Simulation summary

Formula; Functional; Remark; Harmonic cV at 100 K [J/(g K)]; Harmonic cV at 150 K [J/(g K)]; Harmonic cV at 200 K [J/(g K)]; Harmonic cV at 250 K [J/(g K)]; Harmonic cV at 300 K [J/(g K)]; Harmonic cV at 400 K [J/(g K)]
a-Si₁₇.₁P₉.₅Ti₅.₁O₆₈.₃; r2SCAN+rVV10; a learned potential made the glass; 0.266; 0.411; 0.532; 0.633; 0.717; 0.844